Computed values

r2SCAN meta-GGA predicts that H_i migration in Cu in Fm-3m, No. 225 (remark: this method missed its lab check on activation energies) has an E_m (3D diffusion, without ZPE) of 0.37 eV and a ZPE-corrected migration barrier for 3D diffusion of 0.41 eV.
PBE0-D3(BJ)//ωB97X-D3(BJ) gives the gas-phase dissociative electron attachment e⁻ + SiF2(NMe2) → SiF2⁻ + NMe2 (remark: not checked against measurements) a 0 K thermochemical threshold energy of 1.67 eV.
RPBE gives a lone Co adatom on an Si-doped Co(0001) surface (1/4 of top-layer sites substituted) (remark: not checked against measurements; the added element's arrangement is assumed) a hopping diffusion barrier E_hop along the lowest-barrier direction of 0.128 eV.
r2SCAN meta-GGA predicts that an O atom (bonded to 4 In; 2.71 Å from the defect) at interstitial H (charge -1; as H on metal; nearest metals In at 1.9 Å, In at 2.0 Å, In at 2.7 Å, Zn at 2.9 Å and In at 3.2 Å) in amorphous indium gallium zinc oxide with an atomic ratio of In:Ga:Zn = 3:1:1 (remark: such values missed their lab check; a learned potential made the glass; usually not the lowest form at this charge; includes a lasting rearrangement of the glass) has a ¹⁷O quadrupolar coupling constant C_Q of -2.31 MHz and a η_Q of 0.39.
r2SCAN meta-GGA gives an O atom (bonded to 4 In; 3.49 Å from the defect) at an O vacancy (charge +2; the missing O was bonded to 3 In; nearest metals In at 2.4 Å, In at 2.6 Å, In at 2.8 Å, In at 3.8 Å and In at 3.9 Å) in amorphous In2O3 (remark: such values missed their lab check; a learned potential made the glass) a ¹⁷O quadrupolar coupling constant C_Q of -2.14 MHz and a η_Q of 0.21.
LAK on r2SCAN geometries predicts that an O atom (bonded to 2 In, 1 Ga and 1 Zn at 2.00 to 2.16 Å) in InGaZnO4 quenched into the amorphous state at 270 K ps⁻¹ (defect-free, quenched sample 8) (remark: such values missed their lab check; a learned potential made the glass) has a ¹⁷O quadrupolar coupling constant C_Q of 2.30 MHz.
HSE06 + transition-state theory with a kT/h prefactor predicts that a Ga dangling bond (backed by three N) near the interface of SiO2 on the polar faces of Al0.25Ga0.75N (0.6 Å into the Al0.25Ga0.75N from interface 1, the metal face, (0001), of Al0.25Ga0.75N against SiO2, total charge 0, reaction: Ga• + H2O → Ga-OH + H) (remark: one path at one site in one model; the released atom ends up bonded, not free; an end point may not be fully relaxed; may include a change elsewhere in the stack; more than one step, with one saddle converged; the reactants have a lower arrangement; not checked against measurements) has a log10 of the zero-point-energy-corrected forward reaction frequency in Hz (s⁻¹) at 125 °C of -7.5 and a log10 of the zero-point-energy-corrected forward reaction frequency in Hz (s⁻¹) at 400 °C of 1.1.
GGA-PBEsol gives an NbOI2-type monolayer of NbOBr2 (at +4% biaxial strain, in a form with no polar shift, on the polar form's lattice) (remark: not checked against measurements) a total energy minus that of the polar form of 296.05 meV per 8-atom cell.
r2SCAN+rVV10 predicts that wurtzite-type AlN with calcium substituted on 16.7% and hafnium on 16.7% of the cation sites ((0001) film at 0% biaxial strain, one quasi-random Al32Ca8Hf8N48 cell) has a density ρ of 4.693 g cm⁻³, an effective IR-active phonon frequency for E ⊥ c of 564 cm^-1 and an effective polar phonon frequency along the c axis of 471 cm^-1.
CCSD(T)//ωB97X-D3(BJ) gives the gas-phase dissociative electron attachment e⁻ + AlF2I → AlF2 + I⁻ (remark: not checked against measurements) a 0 K thermochemical threshold energy of 0.51 eV.
transition-state theory on r2SCAN+rVV10 gives the reaction MoCl5 → MoCl4* + Cl* at a full inhibitor layer of ethanol (bound by EtOH → C2H5O* + ½ H2; 6.7 per nm²), less one molecule per cell, on bare TiN(100) (1.78 nm² cell, gas at 10 Pa) (remark: not checked against measurements; a product has no bond to the surface, and might desorb; from a constrained structure, not a true saddle; its electronic state is in doubt; the product can fall back, so it assumes a further step that takes 1 s; with estimated vibrations) a log10 of the net turnover frequency in s⁻¹ at 250 °C, neglecting competing reactions of -8.2, a log10 of the net turnover frequency in s⁻¹ at 400 °C, neglecting competing reactions of -6.3 and a log10 of the net turnover frequency in s⁻¹ at 550 °C, neglecting competing reactions of -5.0.
ωB97M-V/C-PCM//B3LYP-D4 with no outer waters gives WO2(OH)2(H2O)2 + C2H5NO2 = WO2(C2H4NO2)(OH)(H2O) + 2 H2O (aqueous) (ligand, in any protonation state: acetohydroxamate) (remark: not checked against measurements, and ωB97M-V/SMD's mean absolute error on binding constants is 8.1 log units) a logarithmic equilibrium constant log K at 25 °C of 8.1.
r2SCAN+rVV10 gives the reaction Ru(PhEt)(Et-chd) → Ru(PhEt)* + Et-chd (Ru(PhEt)(Et-chd) = (1-ethyl-1,4-cyclohexadiene)(ethylbenzene)ruthenium) at a full inhibitor layer of acetylacetone (enol) (bound by Hacac + NH2* → C5H7O2* + NH3; 3.4 per nm²), less one molecule per cell, on amorphous Si3N4 with 4.3 NH2 and 4.3 NH per nm² (1.16 nm² cell) (remark: not checked against measurements; its edge-sharing tetrahedra may be unusually reactive; one patch of a glass that a learned potential made; the slab has a lower form) an energy of the separated products relative to the separated reactants of 2.24 eV.
r2SCAN molecular dynamics gives one impact of a neutral 15 eV He atom on clean W(100) (incident along the normal, on a line that passes 1.29 Å from W at the top and 1.64 Å from W at the top, slab at 0 K) (remark: not checked against measurements; one trajectory, not a mean) a final count N_broken of broken slab bonds of 0.00.
transition-state theory on ωB97M-V//r2SCAN+rVV10 predicts that the reaction O-H* + AlHMe2 → O-AlHMe* + CH4 (AlHMe2 = hydridodimethylaluminium) on SiOCH, modeled as methylated amorphous SiO2 with 2.8 Si-CH3 and 1.4 OH per nm² (1.45 nm² cell, gas at 10 Pa) (remark: r2SCAN+rVV10 missed its lab check on sticking probabilities; one patch of a glass that a learned potential made; the slab may have a lower form; with estimated vibrations) has a log10 of the rate constant from the adsorbed state in s⁻¹ at 250 °C of 7.2.
rev-vdW-DF2 predicts that a 5-atom Cu cluster on bare Si0.5Ge0.5(100), with buckled dimers (p(2×2)) (unreacted with the surface) (remark: the same calculation in r2SCAN+rVV10 missed its lab check; an atom lies within the surface; rests on an intact structure that is metastable against reacting with the surface) has an energy of the heaped or upright form less the flat-lying form of -0.04 eV.